Simulation summary

formula  symmetry  system  theory  result
TaNb₂Ni₂Al₇ intermetallic  Cm, No. 8  under uniaxial strain of +3% in the [010] direction, other dimensions fixed  GGA-PBEsol  DOS within ~0.4 eV of EF 0.646 states/eV per atom; strain energy Es 11.49 meV atom⁻¹; applied uniaxial stress (σ > 0 for tension) 8.022 GPa
Pt₇Ge₂Si₂  P3m1, No. 156  -  vdW-DF-cx  DOS within ~0.4 eV of EF 0.357 states/eV per atom